Task: estimate the LDA result for a sheet of Ge2SSe (P21/c) (2 layers).
Answer: energy of cleavage 0.6 J m-2